Formula & Symmetry & System & Method & Remark & Result \\
\hline
TaW5Mo & Fmm2 & -3% biaxial strain in the (001) plane & r²SCAN & - & longest distance from Ta to its first shell of neighbours 2.834 Å; strain normal to the (001) plane 2.700 % \\
Al₂AgCo & Fm3̄m, No. 225 & at 5 GPa & r²SCAN & - & volume 13 Å³/atom \\
D022 Pd₃Ta & I4/mmm, No. 139 & - & PET-OMAD-S (machine-learned potential) & - & elastic constant C44 122.1 GPa; Poisson's ratio (Hill average) 0.315; longitudinal speed of sound in a polycrystal 4.987 km/s; transverse speed of sound in a polycrystal 2.594 km/s; elastic Debye temperature 351.1 K \\
YCuF6 & R-3m & - & GGA-PBEsol & doubtful & largest spin moment on one atom 1.065 μB \\
Ga₂SrP₂ & P6₃/mmc, No. 194 & - & GGA-PBEsol & without LO-TO splitting & highest zone-center phonon 310 cm-1 \\
Nb₃Bi₄LiO₁₄ & C2/c, No. 15 & +3% shear strain between [001] and [010] & GGA-PBEsol & - & electron effective mass 1.25 m_e \\
AgCuC₈N₆ & Cm, No. 8 & - & r2SCAN+rVV10 & doubtful: it includes the strain energy of another functional's geometry & formation energy 0.4 eV/atom \\
Al₂Y₂Sc₃N₇ & R3m, No. 160 & - & PET-OMAD-S (machine-learned potential) & - & formation energy -1.7 eV/atom \\
Ni2PdCu6Sn3 & Imm2 & at 20 GPa & r²SCAN & - & density of states within about 0.4 eV of the Fermi level 0.372 states/eV per atom \\
ordered Cd₀.₇₅Hg₀.₂₅Te & Fmm2, No. 42 & +1.5% uniaxial strain along [110] & r²SCAN & - & hole mass (harmonic mean over directions) 0.167 m_e \\
ordered Hf₀.₇₅Ti₀.₂₅Fe₂ & R3m, No. 160 & -1.5% biaxial strain in the (10-10) plane & GGA-PBEsol & doubtful & lattice constant a 4.855 Å; lattice constant c 23.30 Å; density 10.94 g/cm³; mean distance to the nearest neighbour 2.506 Å; shortest distance from Hf to its first shell of neighbours 2.741 Å; longest distance from Hf to its first shell of neighbours 2.985 Å \\
Ir₂Ta & P6₄22, No. 181 & - & rev-vdW-DF2 & doubtful: it includes the strain energy of another functional's geometry & formation energy -0.4 eV/atom \\
Ga₂ScN₃ & Amm2, No. 38 & on the lattice of ScAl2N3 & HSE & - & computed smallest direct gap 2.545 eV \\
Ni₃Cu₃Co & Imm2, No. 44 & - & HISS & - & magnetic moment 0.7 μB/atom \\
CuAgNiCo & Pmm2, No. 25 & -0.5% uniaxial strain along [001] & LDA & - & magnetic moment 0.5 μB/atom \\
Ba₃GeS₄ & P4/mmm, No. 123 & - & MACE-MPA-0 (machine-learned potential) & - & formation energy -1.5 eV/atom \\
Au₃CuNi₂Pt₆Rh₄ & P1, No. 1 & - & LDA & - & density of states within about 0.4 eV of the Fermi level 1.369 states/eV per atom; spin polarisation near the Fermi level -4.06 %; largest spin moment on one atom 0.370 μB \\
W₄Nb₂TaAl & C2/m, No. 12 & - & r²SCAN & - & volume 17 Å³/atom \\
CdPd₂MgSr & I4̄m2, No. 119 & - & GGA-PBEsol & without LO-TO splitting & highest zone-center phonon 231 cm-1 \\
LuYO₃ & Pnma, No. 62 & +3% biaxial strain in the (100) plane & r²SCAN & - & lattice constant a 5.752 Å; lattice constant b 8.514 Å; lattice constant c 5.752 Å; density 7.354 g/cm³; mean distance to the nearest neighbour 2.221 Å; shortest distance from Lu to its first shell of neighbours 2.195 Å \\
NaCl₃ (sodium trichloride) & R3̄m, No. 166 & - & PBEsol+D3(BJ) & - & computed smallest direct gap 2.315 eV \\
ScVIr6 & P4/mmm & +1.5% shear strain between [100] and [001] & SCAN+rVV10 & - & density of states within about 0.2 eV of the Fermi level 0.705 states/eV per atom \\
Ga₃Ni₇ & C2/m, No. 12 & - & MACE-MPA-0 (machine-learned potential) & - & volume 12 Å³/atom \\
GaRbP & C2/m, No. 12 & - & r²SCAN & - & transverse speed of sound in a polycrystal 2.272 km/s; elastic Debye temperature 254.1 K \\